First-principles data

amorphous form of InGaZnO4, In atom (bonded to 6 O; to 5 O without the defect; 3.70 Å from the defect) at an O vacancy holding one H (charge -1; as H on metal; the missing O was bonded to 1 In, 2 Ga and 1 Zn; nearest metals Ga at 1.8 Å, Ga at 2.1 Å, In at 2.3 Å, Zn at 2.4 Å and In at 3.7 Å) by DFT (r2SCAN) (remark: such values missed their lab check, which had only other elements; a learned potential made the glass; metals trap two of the electrons, and in HSE06 such forms are almost never as stable as charge +1) => ¹¹⁵In NQCC (C_Q) -268 MHz, asymmetry parameter η of the electric field gradient tensor 0.49
amorphous In-Ga-Zn oxide (In:Ga:Zn = 2:2:1), In atom (bonded to 5 O; to 6 O without the defect; 3.17 Å from the defect) at interstitial H (charge -1; as a hydroxyl; nearest metals Ga at 2.6 Å, In at 2.6 Å, Ga at 2.6 Å, In at 2.7 Å and Ga at 3.1 Å) by DFT (r2SCAN) (remark: such values missed their lab check, which had only other elements; a learned potential made the glass; it may ionize in a larger cell; metals trap two of the electrons, and in HSE06 such forms are almost never as stable as charge +1; the sign means little, as η is near 1) => ¹¹⁵In NQCC (C_Q) -114 MHz, asymmetry parameter η of the electric field gradient tensor 0.94